Relaxed structures from a DFT study of the reaction Ge-O + CH3OH → Ge-OCH3 + H-O of one molecule with one Ge-O bond in amorphous GeO2

They can include metastable forms, forms that only their symmetry keeps from distorting, and reference structures, such as a clean host or a free molecule. Many lattices were held, and may come from another functional. Learned potentials proposed many of the starting structures, and made any amorphous part.

A cell of the film with the gas or its products, at a minimum along the reaction's path (1 C, 36 Ge, 4 H and 73 O atoms), relaxed in r2SCAN+rVV10:
114
Lattice="11.9924 -0.0531 -0.4534 -0.0619 13.0124 -0.0189 -0.4539 0.0146 11.75" pbc="T T T"
Ge 8.112 6.3 -0.251
O 10.242 2.939 -0.184
Ge 10.625 12.802 -0.227
O 6.376 6.478 0.095
Ge 1.225 11.559 0.173
O 6.236 2.422 0.446
Ge 11.85 3.323 0.438
O 11.85 0.858 0.619
O 11.746 5.106 0.612
O 4.759 12.928 0.637
O 9.306 12.647 0.92
O 4.676 10.129 1.02
O 8.913 5.661 1.145
Ge 8.498 11.094 1.083
Ge 10.571 5.787 1.733
Ge 5.309 11.622 1.662
O 4.401 4.286 1.842
O 9.659 10.103 1.93
O 1.357 11.834 1.904
Ge 5.743 3.128 1.958
O 7.028 11.415 1.99
O 10.81 7.497 2.065
O 2.627 1.256 2.154
Ge 1.026 0.511 2.337
O 0.163 2.861 2.571
O 7.104 4.029 2.606
Ge 9.727 8.625 2.862
O 8.042 8.143 3.022
O 5.272 1.858 3.118
O 4.547 12.12 3.161
Ge 3.919 0.748 3.264
O 10.674 4.935 3.274
Ge 3.899 4.784 3.449
Ge 11.297 3.312 3.586
O 3.273 6.418 3.583
H 8.697 0.439 3.831
O 9.947 2.241 3.895
O 0.452 0.499 3.99
O 2.807 3.532 4.005
O 5.478 8.028 4.059
Ge 6.94 4.506 4.308
O 10.403 9.041 4.421
Ge 7.148 7.692 4.47
O 5.23 4.731 4.601
H 7.384 11.748 4.648
O 8.58 0.468 4.794
O 7.676 6.031 4.803
Ge 4 7.441 4.827
O 1.579 11.172 4.796
O 3.188 0.66 4.875
H 6.526 0.213 5.117
Ge 1.558 12.887 5.138
O 7.472 3.095 5.169
O 2.769 8.634 5.201
C 7.396 12.672 5.228
Ge 9.07 2.381 5.441
O 0.418 3.138 5.373
Ge 2.07 3.642 5.586
O 7.563 8.773 5.799
Ge 11.14 8.416 5.872
O 10.106 3.752 6.031
O 2.165 5.343 5.986
Ge 1.957 9.964 6.002
O -0.181 6.859 6.154
O 4.541 6.698 6.336
H 7.576 12.458 6.279
O 1.104 0.364 6.752
O 0.467 9.509 6.799
O 2.782 2.753 6.905
O 8.696 1.716 7.058
Ge 1.085 6.122 7.119
O 10.006 8.386 7.201
O 2.812 10.896 7.205
O 5.889 1.577 7.448
Ge 8.266 8.429 7.37
O 7.063 4.24 7.576
Ge 10.673 4.245 7.608
Ge 2.118 1.378 7.773
Ge 7.325 2.507 7.839
Ge 3.929 7.267 7.869
O 4.581 8.902 7.897
O 5.432 11.677 7.942
O 7.354 7.067 8.028
O 2.159 7.218 8.001
O 0.341 4.879 8.103
O 9.652 5.586 8.105
Ge 4.128 10.534 8.299
Ge 5.162 0.332 8.438
O 3.423 0.425 8.433
Ge 7.942 5.476 8.461
O 8.005 9.643 8.617
O 10.623 3.037 8.869
O 1.151 1.918 9.115
O 4.665 6.419 9.229
O 7.792 2.446 9.541
O 9.837 0.577 10.037
Ge 9.48 2.298 9.96
O 3.697 10.797 9.974
O 5.728 0.585 10.075
O 7.762 5.18 10.176
Ge 7.543 9.212 10.253
O 5.826 8.892 10.357
Ge 4.962 7.385 10.678
Ge 1.624 1.693 10.793
O 3.324 2.133 10.924
O 8.39 7.861 11.016
O 3.401 8.037 11.149
O 11.038 11.342 11.117
O 1.425 12.97 11.054
O 7.793 10.679 11.16
Ge 3.262 9.782 11.34
Ge 4.772 1.264 11.359
O 1.548 10.067 11.546
O 0.794 2.981 11.662

A cell of the film with the gas or its products, at a minimum along the reaction's path (1 C, 36 Ge, 4 H and 73 O atoms), relaxed in r2SCAN+rVV10:
114
Lattice="11.9924 -0.0531 -0.4534 -0.0619 13.0124 -0.0189 -0.4539 0.0146 11.75" pbc="T T T"
Ge 10.514 12.843 -0.308
O 10.103 2.914 -0.067
O 6.388 6.467 -0.072
Ge 1.116 11.558 0.051
Ge 11.763 3.354 0.345
O 6.151 2.369 0.425
O 11.794 0.864 0.511
O 11.662 5.133 0.552
O 4.635 12.921 0.621
O 9.273 12.665 0.921
O 4.561 10.131 0.959
O 8.845 5.726 1.116
Ge 8.429 11.128 1.067
Ge 5.21 11.608 1.627
Ge 10.507 5.807 1.697
O 4.469 4.284 1.848
O 1.24 11.798 1.79
O 9.59 10.104 1.88
O 6.929 11.39 1.931
Ge 5.741 3.051 1.971
O 2.549 1.222 2.111
O 10.776 7.503 2.067
Ge 0.949 0.476 2.234
O 0.158 2.881 2.457
O 7.153 3.861 2.639
Ge 9.669 8.639 2.83
O 7.996 8.129 2.982
O 5.193 1.808 3.12
O 4.433 12.078 3.129
Ge 3.829 0.713 3.239
O 10.621 4.925 3.234
Ge 11.315 3.329 3.465
Ge 3.962 4.763 3.458
H 10.017 1.368 3.611
O 3.269 6.369 3.566
O 9.862 2.324 3.756
O 0.3 0.469 3.869
O 2.866 3.51 3.997
O 5.453 7.997 4.023
Ge 7.007 4.428 4.313
Ge 7.122 7.655 4.433
O 10.335 9.051 4.397
O 5.295 4.677 4.605
O 1.42 11.166 4.722
O 3.03 0.645 4.821
O 7.691 6.004 4.75
Ge 3.955 7.452 4.776
O 2.725 8.662 5.085
Ge 1.391 12.884 5.059
O 9.262 0.512 5.228
O 0.445 3.037 5.196
O 7.604 3.133 5.3
Ge 2.051 3.612 5.534
H 9.183 11.528 5.571
Ge 9.054 2.2 5.723
Ge 11.076 8.4 5.838
O 7.524 8.752 5.756
Ge 1.882 9.963 5.906
O 2.044 5.305 5.961
H 7.675 12.353 6.049
C 8.767 12.427 6.037
O 10.383 3.309 6.124
O -0.267 6.833 6.121
O 4.444 6.679 6.284
O 0.939 0.361 6.674
O 0.429 9.467 6.747
O 2.683 2.725 6.89
Ge 0.984 6.093 7.107
O 2.739 10.909 7.093
H 9.14 12.521 7.059
O 9.961 8.407 7.187
Ge 8.219 8.48 7.34
O 8.526 1.939 7.431
O 5.695 1.65 7.489
Ge 10.595 4.17 7.632
O 9.412 5.471 7.595
Ge 1.966 1.348 7.711
O 6.719 4.333 7.733
Ge 3.842 7.261 7.814
O 4.479 8.902 7.825
O 5.324 11.698 7.871
Ge 7.044 2.623 8.049
O 2.075 7.194 7.96
O 7.298 7.15 8.058
O 0.221 4.913 8.153
Ge 4.031 10.538 8.214
Ge 5 0.327 8.402
O 3.255 0.381 8.386
Ge 7.846 5.521 8.37
O 7.97 9.719 8.565
O 0.991 1.906 9.047
O 10.427 3.304 9.137
O 4.618 6.439 9.16
O 7.511 2.592 9.763
O 3.601 10.799 9.89
O 5.58 0.544 10.04
O 9.622 0.674 10.013
Ge 9.228 2.397 10.047
O 8.061 5.298 10.099
Ge 7.506 9.297 10.208
O 5.79 8.95 10.284
Ge 4.942 7.431 10.585
Ge 1.518 1.702 10.719
O 3.224 2.132 10.847
O 8.363 7.977 11.014
O 10.93 11.402 10.956
O 1.364 12.976 10.981
O 3.368 8.049 11.069
O 7.744 10.763 11.119
Ge 4.651 1.247 11.333
Ge 3.171 9.791 11.264
Ge 7.686 6.387 11.416
O 1.445 10.064 11.428
O 0.707 3.012 11.573

A cell of the film after the reaction (1 C, 36 Ge, 4 H and 73 O atoms), relaxed in r2SCAN+rVV10:
114
Lattice="11.9924 -0.0531 -0.4534 -0.0619 13.0124 -0.0189 -0.4539 0.0146 11.75" pbc="T T T"
Ge 10.506 12.851 -0.311
O 10.095 2.913 -0.066
O 6.376 6.47 -0.072
Ge 1.099 11.552 0.038
Ge 11.752 3.36 0.345
O 6.144 2.349 0.424
O 11.785 0.86 0.521
O 11.648 5.14 0.544
O 4.618 12.908 0.608
O 4.542 10.123 0.949
O 9.257 12.671 0.91
O 8.833 5.732 1.119
Ge 8.42 11.129 1.056
Ge 5.198 11.598 1.616
Ge 10.498 5.813 1.693
O 4.474 4.27 1.846
O 1.23 11.779 1.779
O 9.582 10.111 1.876
O 6.917 11.382 1.917
Ge 5.742 3.032 1.97
O 2.539 1.208 2.112
O 10.772 7.51 2.059
Ge 0.943 0.454 2.232
O 0.15 2.894 2.456
O 7.157 3.838 2.638
Ge 9.666 8.644 2.823
O 7.996 8.123 2.974
O 5.188 1.793 3.119
O 4.422 12.065 3.119
Ge 3.821 0.7 3.239
O 10.608 4.931 3.232
Ge 11.308 3.338 3.463
Ge 3.966 4.754 3.453
H 10.029 1.369 3.62
O 3.277 6.361 3.56
O 9.862 2.325 3.764
O 0.297 0.461 3.867
O 2.863 3.506 3.993
O 5.456 7.991 4.019
Ge 7.01 4.414 4.309
Ge 7.126 7.644 4.425
O 10.332 9.053 4.391
O 5.298 4.664 4.602
O 7.694 5.992 4.739
O 1.419 11.162 4.715
O 3.027 0.637 4.824
Ge 3.959 7.446 4.77
O 2.73 8.658 5.077
Ge 1.386 12.879 5.06
O 0.438 3.039 5.194
O 9.295 0.517 5.258
O 7.606 3.122 5.301
Ge 2.045 3.613 5.527
H 9.188 11.534 5.596
Ge 9.067 2.209 5.733
O 11.72 6.78 5.663
O 7.535 8.738 5.747
Ge 11.074 8.401 5.831
Ge 1.884 9.959 5.896
O 2.038 5.308 5.952
O 10.379 3.34 6.128
C 8.888 12.445 6.123
O 4.448 6.674 6.279
H 7.81 12.412 6.31
O 0.928 0.361 6.672
O 0.431 9.463 6.737
O 2.672 2.728 6.887
Ge 0.984 6.099 7.101
O 2.736 10.91 7.085
H 9.422 12.517 7.074
O 9.964 8.417 7.185
Ge 8.222 8.476 7.336
O 8.536 1.947 7.441
O 5.699 1.649 7.481
Ge 10.593 4.197 7.639
O 9.411 5.498 7.607
Ge 1.953 1.352 7.708
O 6.724 4.335 7.729
Ge 3.847 7.262 7.807
O 4.479 8.904 7.815
O 2.079 7.199 7.948
O 5.313 11.701 7.866
Ge 7.045 2.623 8.046
O 7.292 7.155 8.06
O 0.222 4.93 8.161
Ge 4.023 10.538 8.21
Ge 4.989 0.332 8.392
O 3.245 0.388 8.38
Ge 7.841 5.526 8.376
O 7.967 9.717 8.559
O 0.977 1.91 9.043
O 10.418 3.327 9.141
O 4.617 6.439 9.155
O 7.504 2.592 9.763
O 3.587 10.796 9.884
O 5.567 0.546 10.03
O 9.63 0.685 10.007
Ge 9.224 2.406 10.044
O 8.049 5.298 10.104
Ge 7.495 9.296 10.2
O 5.778 8.951 10.279
Ge 4.932 7.432 10.581
Ge 1.503 1.702 10.716
O 3.21 2.128 10.848
O 8.351 7.979 11.012
O 10.911 11.404 10.951
O 1.343 12.975 10.973
O 3.354 8.044 11.057
O 7.734 10.763 11.109
Ge 4.637 1.238 11.327
Ge 3.153 9.784 11.254
Ge 7.675 6.39 11.419
O 1.425 10.059 11.409
O 0.693 3.012 11.57

A cell of the film with the gas or its products, at a minimum along the reaction's path (1 C, 36 Ge, 4 H and 73 O atoms), relaxed in r2SCAN+rVV10:
114
Lattice="11.4426 -0.0676 -0.373 -0.0677 12.4195 0.459 -0.3731 0.459 12.6983" pbc="T T T"
O 6.091 0.022 -0.01
O 10.026 7.989 0.695
Ge 9.887 11.551 0.734
O 3.024 10.285 0.823
Ge 11.068 1.757 0.924
O 1.029 2.824 0.945
O 9.615 2.751 1.012
Ge 7.413 5.911 1.321
O 6.063 7.036 1.273
Ge 7.069 0.126 1.427
O 7.143 4.223 1.582
O 11.069 10.693 1.716
O 8.729 12.265 1.84
O 0.853 6.085 1.967
Ge 8.243 2.956 2.101
O 7.031 1.679 2.227
O 1.577 8.71 2.223
Ge 9.417 7.957 2.34
O 8.627 9.499 2.502
Ge 2.733 9.979 2.54
O 8.461 6.51 2.597
O 0.019 0.959 2.811
O 6.339 11.254 2.874
Ge 0.9 7.4 3.135
O 4.143 9.335 3.317
O 10.776 7.771 3.42
O 2.055 11.339 3.417
Ge 0.31 11.66 3.454
O 9.018 3.305 3.62
Ge 7.473 10.156 3.64
H 4.941 0.591 3.842
O 6.671 8.78 4.305
H 6.571 0.408 4.572
O 4.885 6.71 4.588
O 1.917 7.339 4.561
Ge 4.978 8.463 4.566
O 11.178 10.883 4.579
C 5.508 0.512 4.768
O 6.841 4.661 4.778
O 8.275 11.116 4.854
Ge 8.309 3.757 5.157
O 5.366 1.774 5.486
O 11.124 2.591 5.6
Ge 5.984 5.878 5.688
Ge 9.807 10.998 5.679
H 4.453 1.903 5.795
O 0.995 5.099 5.835
H 5.085 12.108 5.853
O 7.881 2.273 5.973
O 9.481 4.786 5.991
Ge 1.347 6.784 6.134
O 4.649 9.106 6.166
O 1.283 0.469 6.276
Ge 11.117 4.207 6.283
O 7.142 6.994 6.396
Ge 11.204 1.102 6.514
O 9.814 12.463 6.613
O -0.19 7.393 6.69
O 9.732 9.654 6.789
O 5.001 5.175 6.965
O 2.201 10.105 6.996
Ge 6.526 2.092 7.132
O 2.627 7.254 7.229
Ge 3.38 8.834 7.331
O 6.791 0.392 7.543
Ge 10.47 8.267 7.549
Ge 1.974 11.672 7.743
O 4.829 2.406 7.805
O 7.035 3.52 8.125
Ge 7.486 7.274 8.095
O 11.033 1.52 8.225
O 9.226 7.268 8.264
O 0.127 4.344 8.362
O 3.473 12.332 8.354
Ge 5.763 4.69 8.491
O 6.837 8.844 8.545
Ge 3.697 1.468 8.735
O 2.245 2.424 8.707
O 3.989 8.909 8.961
O 0.732 11.482 8.96
O 6.688 6.084 9.113
Ge 0.625 2.876 9.199
O 0.158 8.704 9.222
O 8.552 11.201 9.477
Ge 7.028 12.065 9.543
O 4.436 4.475 9.63
Ge 5.559 9.244 9.669
O 5.75 10.951 10.021
Ge 0.63 10.154 10.089
O 7.122 0.952 10.269
O 4.22 1.12 10.37
O 8.797 8.635 10.743
O 0.444 3.154 10.902
O 2.198 10.069 10.869
Ge 9.206 10.341 10.852
O 10.923 10.63 10.922
Ge 5.725 1.429 11.218
O 5.652 8.422 11.209
Ge 4.526 4.23 11.367
O 5.877 3.129 11.643
O 10.389 6.298 11.771
O 3.112 3.371 11.976
Ge 9.116 7.47 12.022
Ge 1.433 3.845 12.174
O 1.583 5.594 12.195
O 4.822 5.724 12.179
O 8.571 11.072 12.314
O 10.445 1.005 12.351
O 7.694 6.537 12.381
Ge 4.853 7.452 12.417
O 0.708 8.419 12.353
Ge 2.193 9.378 12.489
O 3.269 8.036 12.793
Ge 0.489 6.763 12.898

A cell of the film with the gas or its products, at a minimum along the reaction's path (1 C, 36 Ge, 4 H and 73 O atoms), relaxed in r2SCAN+rVV10:
114
Lattice="11.4426 -0.0676 -0.373 -0.0677 12.4195 0.459 -0.3731 0.459 12.6983" pbc="T T T"
O 5.95 0.105 -0.035
Ge 0.907 6.35 0.203
O 10.054 8.035 0.7
O 3.012 10.272 0.686
Ge 9.848 11.602 0.701
Ge 11.081 1.801 0.893
O 1.049 2.854 0.905
O 9.632 2.8 1.002
Ge 7.428 5.953 1.3
O 6.042 7.04 1.252
Ge 6.969 0.183 1.383
O 7.167 4.264 1.544
O 8.623 12.333 1.708
O 10.943 10.734 1.769
O 0.881 6.141 1.969
Ge 8.231 2.967 2.057
O 6.975 1.737 2.175
O 1.491 8.791 2.224
Ge 9.401 8.021 2.327
Ge 2.701 10.017 2.403
O 8.488 9.498 2.452
O 8.464 6.558 2.579
O -0.001 1.012 2.789
O 6.282 11.332 2.879
Ge 0.873 7.458 3.134
O 4.098 9.389 3.244
O 2.046 11.436 3.204
O 10.748 7.837 3.424
Ge 0.309 11.716 3.422
O 8.957 3.251 3.624
Ge 7.443 10.254 3.635
H 4.21 0.134 3.787
O 6.591 8.972 4.431
O 1.913 7.328 4.539
Ge 4.905 8.554 4.536
O 6.886 4.908 4.579
O 4.833 6.808 4.638
O 8.37 11.236 4.732
C 4.105 0.287 4.861
O -0.162 11.034 4.975
H 3.537 1.193 5.062
Ge 8.171 3.809 5.073
H 5.081 0.324 5.349
O 11.007 2.543 5.644
Ge 6.016 5.975 5.644
Ge 9.847 11.047 5.643
O 0.817 5.093 5.719
O 7.349 2.435 5.804
H 3.792 10.75 5.843
O 3.269 11.594 5.853
O 9.333 4.69 6.069
Ge 1.331 6.723 6.088
O 4.391 9.227 6.096
O 1.339 0.586 6.195
Ge 11.016 4.17 6.262
O 7.109 7.126 6.378
O -0.125 7.475 6.649
O 9.671 9.628 6.646
O 9.845 12.457 6.66
Ge -0.169 1.129 6.941
O 5.203 5.093 6.929
O 2.674 7.057 7.179
Ge 6.56 2.133 7.328
O 4.795 2.244 7.357
Ge 3.338 8.663 7.415
O 2.08 9.872 7.39
Ge 10.493 8.333 7.484
Ge 2.107 11.672 7.473
O 6.966 0.459 7.62
Ge 7.564 7.35 8.055
O 9.292 7.252 8.162
O 11.134 1.563 8.262
O 0.123 4.399 8.307
Ge 3.715 1.519 8.55
O 6.996 3.413 8.471
Ge 5.863 4.777 8.535
O 6.965 8.919 8.547
O 3.398 12.285 8.503
O 2.347 2.603 8.584
O 0.72 11.585 8.673
O 4.178 8.579 8.938
Ge 0.72 2.961 9.14
O 6.794 6.158 9.105
O 0.05 8.813 9.229
O 8.599 11.167 9.466
O 4.483 4.485 9.577
Ge 7.092 12.037 9.596
Ge 5.646 9.234 9.651
Ge 0.676 10.327 9.868
O 5.726 10.967 9.912
O 4.352 1.339 10.174
O 7.201 0.867 10.383
O 8.939 8.638 10.711
O 2.232 10.089 10.667
O 0.545 3.238 10.845
Ge 9.351 10.343 10.815
O 11.044 10.755 10.808
Ge 5.766 1.488 11.182
O 5.791 8.503 11.231
Ge 4.575 4.252 11.327
O 5.95 3.183 11.622
O 10.426 6.303 11.814
O 3.171 3.418 11.982
Ge 9.17 7.501 12.027
O 4.903 5.78 12.057
Ge 1.488 3.899 12.16
O 1.645 5.645 12.216
O 10.456 1.033 12.336
O 0.724 8.457 12.318
Ge 2.21 9.407 12.287
O 8.655 11.042 12.264
O 7.719 6.606 12.368
Ge 4.91 7.495 12.356
O 3.304 8.081 12.604

A cell of the film with the gas or its products, at a minimum along the reaction's path (1 C, 36 Ge, 4 H and 73 O atoms), relaxed in r2SCAN+rVV10:
114
Lattice="11.4426 -0.0676 -0.373 -0.0677 12.4195 0.459 -0.3731 0.459 12.6983" pbc="T T T"
O 6.086 0.175 -0.069
Ge 0.902 6.292 0.227
O 10.051 7.954 0.685
Ge 9.877 11.536 0.701
O 3.012 10.309 0.785
Ge 11.072 1.738 0.894
O 1.056 2.77 0.919
O 9.625 2.744 0.996
O 6.106 7.033 1.242
Ge 7.443 5.897 1.32
Ge 7.049 0.16 1.38
O 7.174 4.219 1.636
O 11.058 10.691 1.696
O 8.704 12.263 1.779
O 0.87 6.101 1.996
Ge 8.277 2.941 2.115
O 1.556 8.744 2.19
O 7.061 1.674 2.255
Ge 9.427 7.97 2.324
O 8.619 9.508 2.431
Ge 2.738 9.991 2.502
O 8.483 6.515 2.596
O 0.002 0.946 2.787
O 6.318 11.274 2.809
Ge 0.906 7.443 3.131
O 4.144 9.287 3.239
O 10.779 7.809 3.418
O 2.061 11.343 3.392
Ge 0.313 11.653 3.427
O 9.093 3.221 3.632
Ge 7.458 10.17 3.565
H 4.677 1.152 4.182
O 6.681 8.766 4.203
O 4.947 6.673 4.517
O 1.954 7.41 4.538
Ge 4.996 8.436 4.491
H 6.329 0.603 4.566
O 11.192 10.88 4.559
O 6.998 4.638 4.782
O 8.267 11.084 4.808
C 5.352 0.855 4.986
Ge 8.523 3.843 5.157
O 11.164 2.579 5.521
Ge 6.055 5.854 5.613
Ge 9.799 10.962 5.634
O 1.163 5.104 5.779
O 5.459 1.997 5.876
O 9.725 4.879 5.923
H 4.882 12.412 5.986
Ge 1.441 6.797 6.107
O 4.686 9.108 6.082
O 1.235 0.496 6.315
O 8.273 2.503 6.278
O 7.178 6.994 6.331
Ge 11.121 1.11 6.481
O 9.758 12.452 6.537
Ge -0.12 4.24 6.607
O -0.1 7.374 6.68
O 9.758 9.616 6.744
H 4.157 2.471 6.828
O 5.056 5.106 6.854
O 2.202 10.099 6.911
Ge 6.792 1.986 7.044
O 2.727 7.267 7.194
Ge 3.427 8.876 7.263
Ge 10.513 8.239 7.513
O 6.9 0.323 7.575
O 3.67 2.743 7.647
Ge 1.932 11.642 7.699
Ge 7.542 7.174 8.039
O 10.801 1.584 8.159
O 9.277 7.212 8.208
O 0.445 4.207 8.277
O 6.432 3.056 8.397
Ge 5.646 4.638 8.44
O 3.421 12.281 8.358
O 6.844 8.702 8.538
Ge 3.439 1.416 8.758
O 6.881 5.815 8.944
O 4.02 9.024 8.891
O 0.667 11.405 8.891
O 0.164 8.655 9.221
Ge 0.499 2.763 9.294
O 1.913 1.756 9.519
O 8.626 11.116 9.464
O 4.344 4.701 9.611
Ge 5.591 9.2 9.645
Ge 7.127 12.018 9.596
O 4.532 1.105 10.074
Ge 0.647 10.117 10.065
O 5.872 10.876 10.072
O 7.32 0.882 10.344
O 8.839 8.561 10.735
O 2.223 10.043 10.832
O 0.2 3.374 10.904
Ge 9.258 10.263 10.855
O 10.971 10.576 10.934
Ge 5.864 1.51 11.11
O 5.629 8.245 11.107
Ge 4.458 4.258 11.312
O 5.878 3.223 11.493
O 3.042 3.331 11.811
O 10.437 6.247 11.796
Ge 9.154 7.409 12.025
Ge 1.379 3.843 12.125
O 10.437 0.99 12.316
O 1.638 5.577 12.261
O 4.743 5.669 12.274
O 0.741 8.391 12.335
O 8.595 11.006 12.297
O 7.733 6.472 12.381
Ge 4.844 7.407 12.418
Ge 2.204 9.383 12.466
O 3.308 8.081 12.829

A cell of the film after the reaction (1 C, 36 Ge, 4 H and 73 O atoms), relaxed in r2SCAN+rVV10:
114
Lattice="11.4426 -0.0676 -0.373 -0.0677 12.4195 0.459 -0.3731 0.459 12.6983" pbc="T T T"
O 6.083 0.185 -0.057
Ge 0.902 6.293 0.229
O 10.05 7.957 0.685
Ge 9.879 11.534 0.698
O 3.019 10.308 0.789
Ge 11.078 1.734 0.888
O 1.063 2.765 0.917
O 9.631 2.741 0.988
O 6.102 7.024 1.247
Ge 7.445 5.894 1.318
Ge 7.056 0.163 1.387
O 7.179 4.213 1.627
O 11.058 10.688 1.695
O 8.709 12.263 1.778
O 0.87 6.102 1.998
Ge 8.289 2.943 2.112
O 1.565 8.742 2.192
O 7.079 1.672 2.271
Ge 9.427 7.967 2.325
O 8.618 9.504 2.438
Ge 2.745 9.992 2.506
O 8.483 6.512 2.595
O 0.003 0.945 2.784
O 6.322 11.275 2.814
Ge 0.909 7.444 3.134
O 4.15 9.296 3.25
O 10.781 7.809 3.418
O 2.063 11.345 3.39
Ge 0.315 11.652 3.425
O 9.111 3.247 3.622
Ge 7.462 10.173 3.572
H 4.718 1.175 4.136
O 6.683 8.777 4.224
O 4.953 6.674 4.506
O 1.953 7.414 4.544
Ge 4.998 8.437 4.5
H 6.328 0.561 4.597
O 11.2 10.882 4.56
O 6.999 4.633 4.782
O 8.278 11.095 4.805
C 5.344 0.857 4.972
Ge 8.525 3.839 5.154
O 11.171 2.574 5.519
Ge 6.055 5.853 5.607
Ge 9.807 10.963 5.635
O 1.155 5.105 5.768
O 5.453 1.997 5.862
O 9.721 4.869 5.936
H 4.814 12.434 5.956
Ge 1.434 6.795 6.109
O 4.682 9.092 6.096
O 1.244 0.496 6.323
O 8.269 2.48 6.25
O 7.174 6.994 6.328
Ge 11.129 1.108 6.486
O 9.768 12.448 6.545
Ge -0.118 4.236 6.604
O -0.107 7.367 6.683
O 9.758 9.614 6.74
H 4.165 2.459 6.825
O 5.049 5.11 6.845
O 2.202 10.092 6.924
Ge 6.786 1.985 7.029
O 2.716 7.258 7.203
Ge 3.421 8.864 7.276
Ge 10.509 8.238 7.516
O 6.886 0.326 7.573
O 3.688 2.735 7.649
Ge 1.933 11.638 7.709
Ge 7.535 7.179 8.036
O 10.8 1.592 8.16
O 9.27 7.215 8.209
O 0.458 4.208 8.271
O 6.449 3.068 8.376
Ge 5.641 4.639 8.43
O 3.423 12.274 8.366
O 6.839 8.707 8.539
Ge 3.443 1.412 8.761
O 6.866 5.824 8.943
O 4.015 9.003 8.905
O 0.665 11.404 8.897
O 0.159 8.655 9.224
Ge 0.502 2.766 9.293
O 1.913 1.754 9.512
O 8.615 11.121 9.465
O 4.339 4.688 9.601
Ge 7.114 12.023 9.595
Ge 5.587 9.201 9.65
O 4.528 1.105 10.085
Ge 0.641 10.116 10.071
O 5.858 10.881 10.065
O 7.312 0.883 10.347
O 8.835 8.563 10.732
O 2.216 10.046 10.839
O 0.204 3.379 10.902
Ge 9.248 10.267 10.853
O 10.961 10.577 10.936
Ge 5.859 1.511 11.118
O 5.635 8.267 11.126
Ge 4.458 4.26 11.305
O 5.879 3.226 11.49
O 3.044 3.334 11.81
O 10.437 6.251 11.797
Ge 9.154 7.413 12.024
Ge 1.382 3.845 12.124
O 10.443 0.985 12.311
O 1.639 5.578 12.265
O 4.748 5.675 12.257
O 0.739 8.393 12.339
O 8.59 11.005 12.299
O 7.732 6.476 12.379
Ge 4.844 7.41 12.421
Ge 2.203 9.383 12.472
O 3.305 8.077 12.831

A cell of the film with the gas or its products, at a minimum along the reaction's path (1 C, 36 Ge, 4 H and 73 O atoms), relaxed in r2SCAN+rVV10:
114
Lattice="11.4426 -0.0676 -0.373 -0.0677 12.4195 0.459 -0.3731 0.459 12.6983" pbc="T T T"
O 5.802 0.084 0.037
O 9.885 8.001 0.566
Ge 9.75 11.477 0.577
O 3.037 10.318 0.663
Ge 10.977 1.647 0.821
O 0.961 2.671 0.8
O 9.579 2.709 1.007
Ge 7.37 5.885 1.324
O 5.992 6.973 1.274
Ge 6.962 0.08 1.38
H 4.203 12.165 1.509
O 7.118 4.195 1.613
O 10.912 10.605 1.566
O 8.606 12.253 1.66
O 0.876 6.088 1.88
O 1.725 8.76 1.926
Ge 8.192 2.889 2.074
O 6.96 1.631 2.181
Ge 9.383 8.001 2.247
O 3.574 12.088 2.261
H 4.187 1.582 2.362
Ge 2.774 10.247 2.42
O 8.479 6.52 2.533
O 8.543 9.498 2.545
O -0.076 0.83 2.691
C 3.865 0.657 2.843
O 6.261 11.199 2.817
Ge 0.956 7.521 2.899
O 10.838 7.901 3.196
H 2.914 0.805 3.349
O 4.038 9.378 3.26
Ge 0.044 11.502 3.395
H 4.626 0.299 3.54
O 1.695 10.979 3.611
O 8.894 3.165 3.655
Ge 7.308 10.061 3.652
O 6.473 8.644 4.17
O 1.878 7.462 4.396
O 10.713 10.816 4.449
Ge 4.766 8.455 4.522
O 6.839 4.896 4.588
O 4.67 6.697 4.672
O 7.914 10.937 5.037
Ge 8.074 3.75 5.079
O 0.566 5.371 5.596
Ge 5.925 5.947 5.648
Ge 9.52 11.117 5.686
O 9.65 0.34 5.824
O 7.241 2.38 5.801
O -0.14 2.72 5.792
Ge 1.126 6.993 5.924
O 11.146 7.813 6.041
O 9.268 4.517 6.127
O 4.473 9.128 6.121
O 1.072 0.258 6.165
Ge 11.011 4.217 6.158
Ge 11.12 1.148 6.298
O 7.022 7.104 6.376
O 5.183 5.029 6.953
O 9.756 10.044 7.045
O 2.431 7.216 7.084
O 1.99 10.001 7.051
Ge 6.492 2.058 7.336
O 4.733 2.191 7.336
Ge 3.226 8.771 7.293
Ge 10.434 8.491 7.475
O 6.884 0.391 7.676
Ge 1.804 11.591 7.743
O 10.97 1.562 8.01
Ge 7.473 7.352 8.051
O 9.212 7.378 8.053
O 0.166 4.363 8.192
O 3.346 12.227 8.258
Ge 3.66 1.411 8.48
O 2.239 2.413 8.505
O 6.93 3.309 8.512
Ge 5.858 4.721 8.549
O 6.733 8.845 8.583
O 3.88 8.757 8.911
Ge 0.622 2.864 9.004
O 6.852 6.068 9.095
O 0.708 11.504 9.099
O 0.109 8.706 9.191
O 8.456 11.058 9.482
O 4.453 4.494 9.583
Ge 6.963 11.947 9.646
Ge 5.401 9.182 9.671
O 5.593 10.898 10.003
O 4.268 1.179 10.113
Ge 0.609 10.1 10.146
O 7.089 0.753 10.464
O 8.758 8.458 10.642
O 0.421 3.059 10.717
Ge 9.14 10.164 10.82
O 2.137 9.911 10.947
O 10.836 10.532 10.949
Ge 5.63 1.399 11.188
O 5.504 8.34 11.201
Ge 4.461 4.188 11.32
O 5.816 3.092 11.617
O 10.275 6.126 11.808
O 3.055 3.267 11.865
Ge 1.361 3.721 12.038
Ge 9.034 7.345 11.979
O 1.496 5.466 12.078
O 10.31 0.939 12.213
O 4.709 5.653 12.192
O 0.589 8.28 12.24
O 8.424 10.921 12.24
O 7.589 6.458 12.356
Ge 4.726 7.386 12.445
Ge 2.038 9.274 12.626
Ge 0.423 6.637 12.805
O 3.139 7.917 12.857
